Within MS2, Caᵢ× in Ca₄Mg₃ (space group R3̄) (28-atom supercell, Ca-rich conditions) (remark: doubtful: it includes the strain energy of another functional's geometry) is found to have a formation energy of 1.2 eV.
a (112̄0)-oriented ordered AlAs₀.₂₅Sb₀.₇₅ surface (space group P3m1) (8.5-Å-thick slab) was studied in HSEsol, where its electron affinity equals 3.7 eV.